Simulation summary

* bare (0001) face of beta-Si$_{3}$N$_{4}$, surface Si atom (bonded to 3 N, and to Cl of the adsorbate; 0.3 Å below the adsorbate-free surface's top heavy atom; one of 2 alike) beside intact adsorbed SiHCl3, surface concentration Γ = 0.67 nm⁻²: r2SCAN on r2SCAN+rVV10 geometries (remark: the surface is metastable, as it has a lower form; at best metastable, as a reacted form is lower) net Bader charge of the silicon atom in the ground state 2.99 e, Bader atomic charge q(Si) in the core-hole final state, hole charge counted 2.80 e, full span of initial-state Si 2p3/2 XPS shifts within the set of like atoms (highest − lowest) 0.23 eV
* clean Rh(111) surface, Si atom (in SiH; bonded to H, and to 3 Rh of the surface) of the adsorbed product of the step SiH2Cl* → SiH2* + Cl* (earlier: SiH2Cl2 dissociates at its bond to Cl), surface concentration Γ = 1.01 nm⁻²: r2SCAN on r2SCAN+rVV10 geometries (remark: the product may have lower forms) net Bader charge of the silicon atom in the ground state 1.62 e, Bader atomic charge q(Si) in the core-hole final state, hole charge counted 0.43 e, core-hole-induced increase in the adsorbate's Bader electron count (overestimates CT) 1.86
* 4H-SiC, vacancy–F complex (V$_{Si}$–F$_{i}$), polytype 4H, defect charge -3, Si position with 4-fold C coordination at 1.88-1.89 Å: r2SCAN meta-GGA average Bader charge of 3 Si atoms 3.1 Å from the defect center 2.75 e, average Bader charge of 3 Si atoms 3.2 Å from the defect center 2.74 e, q$_{Bader}$(C) for one atom 3.2 Å from the defect center -2.74 e, average Bader charge of 2 Si atoms 3.6 Å from the defect center 2.75 e, q$_{Bader}$(Si) for one atom 3.7 Å from the defect center 2.75 e
* hydroxylated monoclinic ZrO$_{2}$(-111) surface (4.5 bridging OH/nm²), Si atom (bonded to 3 H and Si, and to 2 O of the surface) of intact adsorbed Si2H6, surface concentration Γ = 0.75 nm⁻²: r2SCAN on r2SCAN+rVV10 geometries (remark: a bond of the surface opens) net Bader charge of the silicon atom in the ground state 2.66 e, Bader atomic charge q(Si) in the core-hole final state, hole charge counted 1.46 e, core-hole-induced increase in the adsorbate's Bader electron count (overestimates CT) 0.41
* α-cristobalite SiO2(101) with 4.9 single silanols per nm², Si atom (in Cl2HO3Si; bonded to O and 2 Cl, and to O of the surface) of the adsorbed product of the step O-SiHCl2* + O3 → O-SiCl2(OOOH)* (earlier: SiHCl3 binds at O-H and loses Cl as HCl), coverage 0.61 per nm²: r2SCAN on r2SCAN+rVV10 geometries (remark: the product may have lower forms) net Bader charge of the silicon atom in the ground state 3.06 e, Bader atomic charge q(Si) in the core-hole final state, hole charge counted 2.91 e, core-hole-induced increase in the adsorbate's Bader electron count (overestimates CT) 0.22
* HfSiO4 in I41/amd, Si on Hf's site next to a vacancy of O, charge 0: r2SCAN meta-GGA q$_{Bader}$(Si) for one atom 1.3 Å from the defect center 3.18 e, q$_{Bader}$(O) for one atom 1.7 Å from the defect center -1.57 e, average Bader charge of 2 O atoms 2.0 Å from the defect center -1.59 e, average Bader charge of 2 O atoms 2.7 Å from the defect center -1.48 e, q$_{Bader}$(Si) for one atom 2.7 Å from the defect center 1.90 e, q$_{Bader}$(O) for one atom 2.8 Å from the defect center -1.58 e
* MgO(111) (hydroxylated, bridging OH: 13.1 nm⁻²), Si atom (in SiH2; bonded to 2 H, and to 2 O of the surface) of reacted SiH2Cl2 (split into SiH2 (on O) and 2 × Cl (with no bond to the surface)), surface concentration Γ = 1.09 nm⁻²: r2SCAN on r2SCAN+rVV10 geometries (remark: other products may be lower) net Bader charge of the silicon atom in the ground state 2.89 e, Bader atomic charge q(Si) in the core-hole final state, hole charge counted 2.45 e, core-hole-induced increase in the adsorbate's Bader electron count (overestimates CT) 0.38
* clean Cu(100) surface, Si atom (in Cl5Si2; bonded to 3 Cl and Si) of reacted Si2Cl6 (split into Cl5Si2 (on Cu) and Cl (on Cu)), surface concentration Γ = 0.99 nm⁻²: r2SCAN on r2SCAN+rVV10 geometries (remark: other products may be lower) net Bader charge of the silicon atom in the ground state 1.87 e, Bader atomic charge q(Si) in the core-hole final state, hole charge counted 1.22 e, core-hole-induced increase in the adsorbate's Bader electron count (overestimates CT) 0.75
* clean GaAs(110), Si atom (in Cl3Si; bonded to 3 Cl, and to Ga of the surface) of the adsorbed product of the step Si2Cl6 → SiCl3* + SiCl3* (SiCl3 = trichlorosilyl), surface concentration Γ = 0.74 nm⁻²: r2SCAN on r2SCAN+rVV10 geometries (remark: the product may have lower forms) net Bader charge of the silicon atom in the ground state 1.93 e, Bader atomic charge q(Si) in the core-hole final state, hole charge counted 1.42 e, core-hole-induced increase in the adsorbate's Bader electron count (overestimates CT) 0.49
* Si$_{0.5}$Ge$_{0.5}$(100) with all dimers as OH–Si–Ge–H, alternating in orientation along the row, surface Si atom (bonded to O and Ge, and to 2 F of the adsorbate; 0.4 Å below the adsorbate-free surface's top heavy atom) beside reacted F2 (split into 2 × F (on Si)), surface concentration Γ = 0.82 nm⁻²: r2SCAN on r2SCAN+rVV10 geometries (remark: one random arrangement of the alloy; other products may be lower) net Bader charge of the silicon atom in the ground state 2.53 e, Bader atomic charge q(Si) in the core-hole final state, hole charge counted 2.42 e
* bare Si(111), with adatoms and rest atoms (2×2), surface Si atom (bonded to 3 Si, and to C of the adsorbate; 1.1 Å below the adsorbate-free surface's top heavy atom) beside intact adsorbed acetic acid, coverage 0.65 per nm²: r2SCAN on r2SCAN+rVV10 geometries (remark: the real surface's full reconstruction is left out; at best metastable, as a reacted form is lower; a bond of the surface opens) net Bader charge of the silicon atom in the ground state 0.66 e, Bader atomic charge q(Si) in the core-hole final state, hole charge counted -0.87 e
* GaN(10-10) with 1 ML of OH on Ga and 1 ML of H on N (1 ML = one per top-layer atom of that element), Si atom (in C3H9Si; bonded to 3 C, and to O of the surface) of reacted SiMe3Cl (split into C3H10OSi (with OH from the slab, with no bond to the surface) and Cl (on Ga)), surface concentration Γ = 1.01 nm⁻²: r2SCAN on r2SCAN+rVV10 geometries (remark: other products may be lower) net Bader charge of the silicon atom in the ground state 2.90 e, Bader atomic charge q(Si) in the core-hole final state, hole charge counted 2.23 e, core-hole-induced increase in the adsorbate's Bader electron count (overestimates CT) 0.24
* bare α-Al2O3(0001), Si atom (bonded to 2 H and 2 N, and to O of the surface) of intact adsorbed SiH2(NMe2)2, coverage 0.73 per nm²: r2SCAN on r2SCAN+rVV10 geometries (remark: partly dissociated, with a bond stretched by over 18%; a bond of the surface opens) net Bader charge of the silicon atom in the ground state 2.85 e, Bader atomic charge q(Si) in the core-hole final state, hole charge counted 2.29 e, core-hole-induced increase in the adsorbate's Bader electron count (overestimates CT) 0.27